formula & system & functional & remark & segregation energy from a substitutional site in bulk Cu (negative if bound) (most stable site) [eV] \\
\hline
Y at the Σ5 (310)[001] symmetric tilt grain boundary in fcc Cu & one solute atom per 0.81 nm² & DFT-PBEsol & the same calculation in r2SCAN missed its lab check & -2.24 \\